Calculated properties

| compound | case | functional | remark | result |
|---|---|---|---|---|
| Si(110) surface with its remaining dangling bonds terminated by H | reaction SnH3* → SnH* + H2(g) (elimination from an adsorbed fragment; the group's H leaves with one of its own H atoms) at two bonded surface atoms (Ge-SnH3 and Ge-H), 1.25 nm² cell | transition-state theory on ωB97M-V//r2SCAN+rVV10 with a CCSD(T) cluster correction | not checked against measurements; a higher saddle may lie on the way; the surface rearranged as it relaxed | log₁₀ of the first-order rate constant for barrier crossing at 400 °C, in s⁻¹ 2.2; log₁₀ of the first-order rate constant for barrier crossing at 600 °C, in s⁻¹ 4.7; log₁₀ of the first-order rate constant for barrier crossing at 800 °C, in s⁻¹ 6.3; log₁₀ of the first-order rate constant for barrier crossing at 1000 °C, in s⁻¹ 7.4 |
| clean Si(001)-2×1, strained by +3.0% in its plane | reaction PH3(g) → PH2* + H* (dissociative adsorption) at the two atoms of one dimer (bare Si and bare Si), 2.51 nm² cell | transition-state theory on r2SCAN+rVV10 | this method missed its lab check on barriers | log10 k_ads→TS (k in s⁻¹) at 400 °C 8.3; log10 k_ads→TS (k in s⁻¹) at 600 °C 9.3; log10 k_ads→TS (k in s⁻¹) at 800 °C 9.9; log10 k_ads→TS (k in s⁻¹) at 1000 °C 10.3 |
| silanol-terminated SiO₂(101) in the α-cristobalite structure, αOH = 4.9 OH/nm² (single silanols only) | reaction Mg-O-H* + Hf(NMe2)4 → Mg-O-Hf(NMe2)3* + HNMe2 (next cycle's ligand exchange; following O-H* + MgCp2 → O-Mg(C5H5)* + CpH and then O-Mg(C5H5)* + H2O → O-Mg(OH)* + CpH; the grafted Mg is bonded to two O and one OH of the surface), 1.63 nm² cell | transition-state theory on rev-vdW-DF2//r2SCAN+rVV10 | r2SCAN+rVV10 missed its lab check on barriers; a barrierless path may exist; a lower path may exist; other bonds change too; the products lie above the transition state; the reference surface relaxed to a lower form | log10 k_ads→TS (k in s⁻¹) at 100 °C 6.1; log10 k_ads→TS (k in s⁻¹) at 200 °C 7.5; log10 k_ads→TS (k in s⁻¹) at 300 °C 8.4; log10 k_ads→TS (k in s⁻¹) at 400 °C 9.0 |
| otherwise clean (2×1)-Si(001) with a lone P atom right below the active site | reaction GeH3* → GeH2* + H* (decomposition of an adsorbed fragment; the group's H moves to a surface Si atom that is three or more bonds from its site, and its Ge atom bonds to a surface Si atom that is two bonds from its site) at the two atoms of one dimer (Si-GeH3 and Si-H), 2.36 nm² cell | transition-state theory on RPBE//r2SCAN+rVV10 | r2SCAN+rVV10 missed its lab check on barriers; a bare dimer is flat rather than buckled in some state; its electronic state is in doubt | log₁₀ of the first-order rate constant for barrier crossing at 400 °C, in s⁻¹ 7.1; log₁₀ of the first-order rate constant for barrier crossing at 600 °C, in s⁻¹ 8.4; log₁₀ of the first-order rate constant for barrier crossing at 800 °C, in s⁻¹ 9.3; log₁₀ of the first-order rate constant for barrier crossing at 1000 °C, in s⁻¹ 9.8 |